Computed values

r2SCAN0 predicts that ScBrCl2 (P1) (remark: doubtful: it includes the strain energy of another functional's geometry) has an energy relative to the composition-weighted average of ScBr3 and ScCl3 in their R-3 forms of 2.325 meV/atom.